First-principles data

transition-state theory with Eckart tunneling on PW6B95-D3(BJ)//ωB97X-D3(BJ) run on gas-phase reaction Hf(MeCp)2(CH3)2 + cyclo[OSiH2OSiH2] → Hf(OSiH2OSiH2CH3)(MeCp)2(CH3), second reactant: a molecular model of a siloxane ring of two Si; surface modeled: silica (remark: not checked against measurements; overstated, as the saddle lies below the reactants) finished: log10 of the high-pressure-limit rate constant (cm³ molecule⁻¹ s⁻¹) at 100 °C = -15.5, log10 of the high-pressure-limit rate constant (cm³ molecule⁻¹ s⁻¹) at 200 °C = -15.7, log10 of the high-pressure-limit rate constant (cm³ molecule⁻¹ s⁻¹) at 300 °C = -15.8, log10 of the high-pressure-limit rate constant (cm³ molecule⁻¹ s⁻¹) at 400 °C = -15.9
transition-state theory with Eckart tunneling on PBE0-D3(BJ)//ωB97X-D3(BJ) run on the gas-phase protolysis ScCp3 + HI → ScCp2I + CpH (remark: the same calculation in ωB97M-V missed its lab check on rates) finished: log10 of the high-pressure-limit rate constant (cm³ molecule⁻¹ s⁻¹) at 100 °C = -13.1, log10 of the high-pressure-limit rate constant (cm³ molecule⁻¹ s⁻¹) at 200 °C = -13.1, log10 of the high-pressure-limit rate constant (cm³ molecule⁻¹ s⁻¹) at 300 °C = -13.1, log10 of the high-pressure-limit rate constant (cm³ molecule⁻¹ s⁻¹) at 400 °C = -13.1
transition-state theory with Eckart tunneling on PW6B95-D3(BJ)//ωB97X-D3(BJ) run on the gas-phase ligand exchange SiF4 + AlH(CH3)2 → SiHF3 + Al(CH3)2F (remark: not checked against measurements; overstated, as the saddle lies below the reactants) finished: log10 of the high-pressure-limit rate constant (cm³ molecule⁻¹ s⁻¹) at 100 °C = -12.0, log10 of the high-pressure-limit rate constant (cm³ molecule⁻¹ s⁻¹) at 200 °C = -12.5, log10 of the high-pressure-limit rate constant (cm³ molecule⁻¹ s⁻¹) at 300 °C = -12.8, log10 of the high-pressure-limit rate constant (cm³ molecule⁻¹ s⁻¹) at 400 °C = -13.0
transition-state theory with Eckart tunneling on r2SCAN-D4//ωB97X-D3(BJ) run on gas-phase reaction HfCpCl3 + HOSiH2OSiH2OH → Hf(OSiH2OSiH2OH)CpCl2 + HCl, path: proton relay through the neighboring OH; second reactant: a molecular model of a pair of neighbouring silanols; surface modeled: silica (remark: not checked against measurements; the direct proton transfer may be lower) finished: log10 of the high-pressure-limit rate constant (cm³ molecule⁻¹ s⁻¹) at 100 °C = -16.7, log10 of the high-pressure-limit rate constant (cm³ molecule⁻¹ s⁻¹) at 200 °C = -16.9, log10 of the high-pressure-limit rate constant (cm³ molecule⁻¹ s⁻¹) at 300 °C = -17.1, log10 of the high-pressure-limit rate constant (cm³ molecule⁻¹ s⁻¹) at 400 °C = -17.1
transition-state theory with Eckart tunneling on r2SCAN-D4//ωB97X-D3(BJ) run on addition reaction VOCl3 + NH3 → V(NH2)(OH)Cl3 in the gas phase (remark: not checked against measurements; may be far slower at low pressure) finished: log10 of the high-pressure-limit rate constant (cm³ molecule⁻¹ s⁻¹) at 100 °C = -34.5, log10 of the high-pressure-limit rate constant (cm³ molecule⁻¹ s⁻¹) at 200 °C = -30.2, log10 of the high-pressure-limit rate constant (cm³ molecule⁻¹ s⁻¹) at 300 °C = -27.3, log10 of the high-pressure-limit rate constant (cm³ molecule⁻¹ s⁻¹) at 400 °C = -25.2
transition-state theory with Eckart tunneling on PW6B95-D3(BJ)//ωB97X-D3(BJ) run on gas-phase reaction SiCl(CH3)3 + cyclo[OSiH2OSiH2] → Si(CH3)3(OSiH2OSiH2Cl), second reactant: a molecular model of a siloxane ring of two Si; surface modeled: silica (remark: not checked against measurements) finished: log10 of the high-pressure-limit rate constant (cm³ molecule⁻¹ s⁻¹) at 100 °C = -24.0, log10 of the high-pressure-limit rate constant (cm³ molecule⁻¹ s⁻¹) at 200 °C = -22.1, log10 of the high-pressure-limit rate constant (cm³ molecule⁻¹ s⁻¹) at 300 °C = -20.8, log10 of the high-pressure-limit rate constant (cm³ molecule⁻¹ s⁻¹) at 400 °C = -19.8
transition-state theory with Eckart tunneling on PBE0-D3(BJ)//ωB97X-D3(BJ) run on gas-phase ligand-exchange pathway from Co(acac)2 + AlH3 to CoH(acac) + AlH2(acac), acac: acetylacetonate (remark: not checked against measurements; in ωB97M-V at 300 °C it's limited by collisions, so only an upper bound; one step's saddle wasn't found in DFT; overstated, as the saddle lies below the reactants) finished: log10 of the high-pressure-limit rate constant (cm³ molecule⁻¹ s⁻¹) at 100 °C = -9.4, log10 of the high-pressure-limit rate constant (cm³ molecule⁻¹ s⁻¹) at 200 °C = -9.3, log10 of the high-pressure-limit rate constant (cm³ molecule⁻¹ s⁻¹) at 300 °C = -9.3, log10 of the high-pressure-limit rate constant (cm³ molecule⁻¹ s⁻¹) at 400 °C = -9.2
transition-state theory with Eckart tunneling on PBE0-D3(BJ)//ωB97X-D3(BJ) run on gas-phase reaction HfI4 + Si(NH2)4 → Hf(NHSi(NH2)3)I3 + HI, second reactant: a molecular model of an amino group; surface modeled: silicon nitride (remark: not checked against measurements; the pair has a much lower bound form, so the molecule may stay on the site instead; another of the model's groups binds in the highest saddle, which may lie too low; overstated, as the saddle lies below the reactants; the pair may be trapped as a complex) finished: log10 of the high-pressure-limit rate constant (cm³ molecule⁻¹ s⁻¹) at 100 °C = -12.7, log10 of the high-pressure-limit rate constant (cm³ molecule⁻¹ s⁻¹) at 200 °C = -13.2, log10 of the high-pressure-limit rate constant (cm³ molecule⁻¹ s⁻¹) at 300 °C = -13.5, log10 of the high-pressure-limit rate constant (cm³ molecule⁻¹ s⁻¹) at 400 °C = -13.6
transition-state theory with Eckart tunneling on CCSD(T)//ωB97X-D3(BJ) run on the gas-phase addition MoO2Cl2 + H2 → MoH(O)(OH)Cl2 (remark: not checked against measurements; may be far slower at low pressure; its basis overbinds saddles with such heavy atoms, so the barrier is probably too low) finished: log10 of the high-pressure-limit rate constant (cm³ molecule⁻¹ s⁻¹) at 100 °C = -36.3, log10 of the high-pressure-limit rate constant (cm³ molecule⁻¹ s⁻¹) at 200 °C = -31.4, log10 of the high-pressure-limit rate constant (cm³ molecule⁻¹ s⁻¹) at 300 °C = -28.1, log10 of the high-pressure-limit rate constant (cm³ molecule⁻¹ s⁻¹) at 400 °C = -25.7
transition-state theory with Eckart tunneling on PBE0-D3(BJ)//ωB97X-D3(BJ) run on the gas-phase reaction HfCl4 + Si(OH)(NH2)3 → Hf(OSi(NH2)3)Cl3 + HCl, second reactant: a molecular model of a silanol on nitride; surface modeled: silicon nitride (remark: not checked against measurements; another of the model's groups binds in the highest saddle, which may lie too low; overstated, as the saddle lies below the reactants) finished: log10 of the high-pressure-limit rate constant (cm³ molecule⁻¹ s⁻¹) at 100 °C = -9.7, log10 of the high-pressure-limit rate constant (cm³ molecule⁻¹ s⁻¹) at 200 °C = -10.4, log10 of the high-pressure-limit rate constant (cm³ molecule⁻¹ s⁻¹) at 300 °C = -11.4, log10 of the high-pressure-limit rate constant (cm³ molecule⁻¹ s⁻¹) at 400 °C = -12.0
transition-state theory with Eckart tunneling on PW6B95-D3(BJ)//ωB97X-D3(BJ) run on the gas-phase abstraction In(CH3)3 + H → In(CH2)(CH3)2 + H2 finished: log10 of the high-pressure-limit rate constant (cm³ molecule⁻¹ s⁻¹) at 100 °C = -13.8, log10 of the high-pressure-limit rate constant (cm³ molecule⁻¹ s⁻¹) at 200 °C = -13.1, log10 of the high-pressure-limit rate constant (cm³ molecule⁻¹ s⁻¹) at 300 °C = -12.6, log10 of the high-pressure-limit rate constant (cm³ molecule⁻¹ s⁻¹) at 400 °C = -12.3
transition-state theory with Eckart tunneling on ωB97M-V//ωB97X-D3(BJ) run on gas-phase oxygen transfer Ru(chd)(CO)2 + N2O → RuO(chd)(CO)2 + N2, chd: 1,3-cyclohexadiene (remark: this method missed its lab check on rates; a lower saddle may exist) finished: log10 of the high-pressure-limit rate constant (cm³ molecule⁻¹ s⁻¹) at 100 °C = -30.0, log10 of the high-pressure-limit rate constant (cm³ molecule⁻¹ s⁻¹) at 200 °C = -26.5, log10 of the high-pressure-limit rate constant (cm³ molecule⁻¹ s⁻¹) at 300 °C = -24.2, log10 of the high-pressure-limit rate constant (cm³ molecule⁻¹ s⁻¹) at 400 °C = -22.5